hexagonal GdPdTl(101̄0) surface [P6̄2m, #189], 13.3 Å thick
functional: HISS
computed E_gap: 0.0 eV